Simulation summary

Compound & System & Theory & Remark & Ω_rel [Å³] \\
\hline
WC-type TaN & He interstitial, in the lowest form on its migration path & r2SCAN & a doubtful electronic state; not checked against measurements & 4.6 \\